Simulation summary

compound; case; method; remark; result
Sb on N's site in free-standing monolayer h-BN; -; HSE06; such values missed their lab check; "(+/0) charge transition level above the VBM -0.01 eV; Fermi-level position of the +1/0 charge-state transition, with the vacuum level as zero -6.57 eV; (0/−) charge transition level above the VBM 5.50 eV; Fermi-level position of the 0/-1 charge-state transition, with the vacuum level as zero -1.06 eV"
SiMe3F adsorbed on bare Co(0001); coverage 1.19 per nm², reacted: split into SiC2H6F (on Co) and CH3 (on Co), 1 Si-C bond opened; rev-vdW-DF2; "the same calculation in r2SCAN+rVV10 missed its lab check; other products may be lower"; energy change on reactive adsorption of the gas-phase molecule (negative if exothermic) -0.75 eV
amorphous In-Ga-Zn oxide (In:Ga:Zn = 1:1:4); "Zn atom (neighbours O at 1.84, 1.98 and 2.02 Å; nearest metal Ga at 2.76 Å; 1.71 Å from the defect) at an O vacancy (charge +1; the missing O was bonded to 1 Ga and 3 Zn; nearest metals Ga at 1.7 Å, Zn at 1.7 Å, Zn at 2.2 Å, Zn at 2.6 Å and Zn at 2.9 Å)"; LAK on r²SCAN geometries; "a learned potential made the glass; this form is never the stable one in HSE06"; "s-projected atomic spin population (PAW sphere) 0.000 electrons; np↑ − np↓ within the atomic PAW sphere 0.027 electrons; d component of the site-projected spin magnetisation (PAW sphere) 0.029 electrons"
tetragonal (P42/nmc) HfO2 with Ta on 12.5% of the cation sites and N on 6.25% of the anion sites; stress-free, one quasi-random Hf28Ta4O60N4 cell; r²SCAN+rVV10; the tetragonal cell is distorted, and is tetragonal only on average; "mass density 10.520 g/cm^3; effective polar phonon wavenumber 251 1/cm"
aqueous-phase oxidation of Ga(OH)2(H2O)-PH2 (a model cluster for GaP) with Br2 at the Ga-P bond; microsolvated by 3 additional H2O, c(etchant) = 1 mol/L, oxidation in multiple steps; PBE0-D3(BJ)/SMD//B3LYP-D4; "this method missed its lab check; the change with temperature is unreliable; rough, as its top isn't a saddle; the metal has fewer neighbors than in many solids, so may react far more easily than its film; the metal may hold too few waters; ωB97M-V's barriers on metals are below measured ones"; log₁₀(k_TST/s⁻¹) per bond (80 °C, [etchant] = 1 M) 10.9
wurtzite Al0.83Sc0.17N with La on 16.7% of the cation sites; stress-free, one quasi-random Al32Sc8La8N48 cell; r²SCAN+rVV10; -; "CN_eff(N) 3.4; average bond distance of N to its bonded neighbors 1.955 angstrom"
H-terminated Si(111) (one H per surface Si atom); ordered monolayer of the alkyne C6H10 (Si-H* + R-C≡CH → Si-CH=CHR*, R = butyl), 5.21 molecules/nm², 2 per cell; r²SCAN+rVV10 on rev-vdW-DF2 geometries; not checked against measurements; reaction energy per molecule relative to the uncoated surface and gas-phase molecules (negative = favorable) -2.17 eV
AlN (wurtzite), Si content 6.25% of cation sites, compensating cation vacancies 2.08% of cation sites; zero external stress, single Al44Si3N48 SQS cell, concerted ferroelectric switching via layered hexagonal geometry; r²SCAN; not checked against measurements; "ferroelectric switching barrier 229.5 meV per formula unit; ΔE(reversed − initial), same dopant site occupancy -0.3 meV per formula unit; Ps = ΔP/2 along the c axis 136.4 μC/cm2"
glassy In2O3; "In atom (with a share of the trapped electrons; neighbours O at 2.07, 2.18, 2.21 and 2.30 Å; nearest metal In at 2.97 Å; 4.66 Å from the defect) at interstitial H (charge -1; as a hydroxyl; nearest metals In at 2.4 Å, In at 2.5 Å, In at 2.6 Å, In at 2.8 Å and In at 3.1 Å)"; HSE06 on r²SCAN geometries; "such values missed their lab check, which had only other elements; a learned potential made the glass; the structure isn't a minimum in HSE06; metals trap two of the electrons, and in HSE06 such forms are almost never as stable as charge +1; includes a lasting rearrangement of the glass"; "quadrupole coupling constant C_Q of ¹¹⁵In 382 MHz; EFG asymmetry parameter η 0.57"
hydroxylated ZrO2(-111) in the monoclinic phase, with 4.5 bridging OH/nm²; "reaction Ru(tmm)(CO)3 → Ru(tmm)(CO)2* + CO (Ru(tmm)(CO)3 = tricarbonyl(trimethylenemethane)ruthenium) at a full inhibitor layer of butanal (bound by butanal + H* → C4H9O*; 3.0 per nm²), less one molecule per cell,, 10 Pa gas pressure, 1.33 nm² cell"; transition-state theory on rev-vdW-DF2//r²SCAN+rVV10; "not checked against measurements; with estimated vibrations"; "Arrhenius activation energy referenced to the adsorbed state at 250 °C 1.91 eV; log10 of the forward rate constant from the adsorbed state (s⁻¹) at 250 °C -5.3; log10 of the back-reaction rate constant in s⁻¹ at 250 °C 11.3; log10 γ (γ = reaction probability per collision) at 250 °C -16.5"
bare Cu(111) slab; "surface Cu atom (bonded to 9 Cu, and to O of the adsorbate; 0.1 Å above the adsorbate-free surface's top heavy atom; one of 4 alike) beside intact adsorbed O3, adsorption density 1.14 nm⁻²"; r²SCAN on r²SCAN+rVV10 geometries; at best metastable, as a reacted form is lower; "ground-state QTAIM charge of Cu 0.19 e; atoms-in-molecules (AIM) charge on Cu with the core vacancy present and its charge counted 0.68 e; peak-to-peak variation of the initial-state copper 2p3/2 shift among like atoms 0.18 eV"
polar orthorhombic (Pca21) Hf0.5Zr0.5O2 with La on 12.5% of the cation sites and Nb on 12.5% of the cation sites; 0 GPa, Hf12Zr12La4Nb4O64 quasirandom supercell, single configuration, single domain, 1-axis on the long axis, 3-axis on the polarization vector as defined from cubic fluorite; GGA-PBEsol; "not checked against measurements; linear only in small strains"; "piezoelectric constant e33 -4.74 C m⁻²; piezoelectric constant e31 -4.47 C m⁻²; piezoelectric constant e32 -2.48 C m⁻²; piezoelectric constant e15 -0.36 C m⁻²; piezoelectric constant e24 0.98 C m⁻²"